{"formula": "orthorhombic B2Be2Pt", "sg": "Aea2", "xc": "DFT-r2SCAN", "net magnetic moment μ [Bohr magnetons per atom]": 0.0}
{"formula": "orthorhombic Ba2S5W", "sg": "Cmcm", "xc": "DFT-r2SCAN", "net magnetic moment μ [Bohr magnetons per atom]": 0.0}
{"formula": "monoclinic Ba5C2CuO2", "sg": "P2/m", "xc": "DFT-r2SCAN", "cell volume per atom [Å³/atom]": 32}
{"formula": "CoGaB", "sg": "C2/m", "xc": "DFT-r2SCAN", "density ρ [g/cc]": 7.03, "decomposition energy (negative if stable) [meV/atom]": 56, "cohesive energy E_c [eV/atom]": 4.74, "Fermi-level density of states [per eV per atom]": 0.24}